Task: estimate the r²SCAN result for SrMg4AgIn2 (R-3m).
Answer: n(Ag 4d) per atom summed over filled states 9.9, E_F-referenced center of mass of the occupied Ag 4d partial DOS -5.51 eV, n(In 5s) per atom summed over filled states 1.6, E_F-referenced center of mass of the occupied In 5s partial DOS -5.74 eV, n(In 5p) per atom summed over filled states 3.7 and E_F-referenced center of mass of the occupied In 5p partial DOS -2.07 eV

Q: What does r²SCAN give for BiZr3F15 (P-1)?
A: The n(F 2p) per atom summed over filled states is 5.6 and the DOS-weighted average of E − E_VBM over occupied F 2p states is -2.40 eV.

Task: estimate the r²SCAN result for rhombohedral Sc8As3NS3 (R-3m).
Answer: n(N 2p) per atom summed over filled states 4.3, E_F-referenced center of mass of the occupied N 2p partial DOS -4.30 eV, n(S 3p) per atom summed over filled states 4.8 and E_F-referenced center of mass of the occupied S 3p partial DOS -5.36 eV

Task: estimate the r²SCAN result for hexagonal Sn2FeY6 (P-62m).
Answer: n(Sn 5p) per atom summed over filled states 3.3 and E_F-referenced center of mass of the occupied Sn 5p partial DOS -1.90 eV

Q: What does r²SCAN give for tetragonal Co3MoTi4 (P4/mmm)?
A: The n(Ti 3d) per atom summed over filled states is 2.9, the E_F-referenced center of mass of the occupied Ti 3d partial DOS is -2.10 eV, the n(Mo 4d) per atom summed over filled states is 5.5, the E_F-referenced center of mass of the occupied Mo 4d partial DOS is -1.96 eV, the n(Co 3d) per atom summed over filled states is 7.8 and the E_F-referenced center of mass of the occupied Co 3d partial DOS is -2.50 eV.

Q: What does r2SCAN+rVV10 give for orthorhombic HfCdCs2S4 (Fddd)?
A: The n(Cs 5p) per atom summed over filled states is 6.0, the DOS-weighted average of E − E_VBM over occupied Cs 5p states is -7.30 eV, the n(Cd 4d) per atom summed over filled states is 10, the DOS-weighted average of E − E_VBM over occupied Cd 4d states is -7.41 eV, the n(Hf 5d) per atom summed over filled states is 2.9 and the n(S 3p) per atom summed over filled states is 4.9.

Task: estimate the r²SCAN result for monoclinic Sc6O5 (C2/m).
Answer: n(Sc 3d) per atom summed over filled states 1.8, E_F-referenced center of mass of the occupied Sc 3d partial DOS -3.21 eV, n(O 2p) per atom summed over filled states 5.0 and E_F-referenced center of mass of the occupied O 2p partial DOS -7.21 eV

Q: What does r²SCAN give for monoclinic In2Ag2SiS6 (Cc)?
A: The n(Ag 4d) per atom summed over filled states is 9.9, the DOS-weighted average of E − E_VBM over occupied Ag 4d states is -2.60 eV, the n(In 5s) per atom summed over filled states is 1.0, the DOS-weighted average of E − E_VBM over occupied In 5s states is -6.36 eV, the n(In 5p) per atom summed over filled states is 1.5 and the n(Si 3p) per atom summed over filled states is 2.2.